Formula; System; Theory; Remark; Bond dissociation energy at 0 K [eV]
gas-phase dissociation IrMeCl3 → IrCl3 + CH3; -; r²SCAN-D4//ωB97X-D3(BJ); not checked against measurements; 2.19
gas-phase dissociation SiH(OMe)3 → Si(OMe)3 + H; -; r²SCAN-D4//ωB97X-D3(BJ); not checked against measurements; 3.89
cleavage of the CF3CO2–CF3CO bond in gas-phase (CF3CO)2O; parent molecule: trifluoroacetic anhydride; r²SCAN-D4//ωB97X-D3(BJ); not checked against measurements; 3.49
dissociation of C2H3 into CH2C and H in the gas phase; parent molecule: vinyl radical; r²SCAN-D4//ωB97X-D3(BJ); not checked against measurements; 3.65
cleavage of the CF3CH2–CF3 bond in gas-phase CF3CH2CF3; parent molecule: 1,1,1,3,3,3-hexafluoropropane; PBE0-D3(BJ)//ωB97X-D3(BJ); not checked against measurements; 3.99
gas-phase dissociation SiMeI2 → SiI2 + CH3; -; ωB97M-V//ωB97X-D3(BJ); not checked against measurements; 2.04
gas-phase dissociation Ir(acac)(CO)2 → Ir(CO)2 + acac; acac: acetylacetonato; r²SCAN-D4//ωB97X-D3(BJ); not checked against measurements; 4.69
gas-phase dissociation SiMe2(OiPr) → SiMe2 + OiPr; -; CCSD(T)//ωB97X-D3(BJ); not checked against measurements; 3.87
gas-phase dissociation InMe2(nPr) → InMe(nPr) + CH3; -; CCSD(T)//ωB97X-D3(BJ); not checked against measurements; 2.71
dissociation of AlFCl2 into AlFCl and Cl in the gas phase; -; CCSD(T)//ωB97X-D3(BJ); not checked against measurements; 4.98
OH → O + H (gas phase); -; PBE0-D3(BJ)//ωB97X-D3(BJ); not checked against measurements; 4.31
dissociation of CHCl into CCl and H in the gas phase; -; CCSD(T)//ωB97X-D3(BJ); "not checked against measurements; a ground state's spin is unsure; spin-contaminated"; 3.30
dissociation of RhOBr2 into RhOBr and Br in the gas phase; -; B2GP-PLYP-D3(BJ)//ωB97X-D3(BJ); not checked against measurements; 2.59
gas-phase dissociation HfF(NMe2)3 → HfF(NMe2)2 + NMe2; -; ωB97M-V//ωB97X-D3(BJ); not checked against measurements; 4.12
cleavage of the Ti(NH2)–NH2 bond in gas-phase Ti(NH2)2; -; B2GP-PLYP-D3(BJ)//ωB97X-D3(BJ); not checked against measurements; 4.06
gas-phase dissociation Cu(acac)(N2) → Cu(acac) + N2; acac: acetylacetonato; r²SCAN-D4//ωB97X-D3(BJ); not checked against measurements; 1.16
dissociation of FeH(CO) into Fe(CO) and H in the gas phase; -; ωB97M-V//ωB97X-D3(BJ); "not checked against measurements; a ground state's spin is unsure"; 3.28
the gas-phase dissociation CHF2OCH3 → CH3OCF2 + H; parent molecule: difluoromethyl methyl ether; B2GP-PLYP-D3(BJ)//ωB97X-D3(BJ); not checked against measurements; 4.31
dissociation of Nb(O)H into NbO and H in the gas phase; -; ωB97M-V//ωB97X-D3(BJ); not checked against measurements; 2.78
gas-phase dissociation B(O)Me → BO + CH3; -; CCSD(T)//ωB97X-D3(BJ); not checked against measurements; 4.82
dissociation of GeFI into GeF and I in the gas phase; -; B2GP-PLYP-D3(BJ)//ωB97X-D3(BJ); not checked against measurements; 2.90
dissociation of AlH(PH3) into Al(PH3) and H in the gas phase; -; r²SCAN-D4//ωB97X-D3(BJ); not checked against measurements; 2.81
gas-phase dissociation InH2Me → InH2 + CH3; -; B2GP-PLYP-D3(BJ)//ωB97X-D3(BJ); not checked against measurements; 2.68
the gas-phase dissociation SiOFBr → SiOBr + F; -; ωB97M-V//ωB97X-D3(BJ); not checked against measurements; 6.05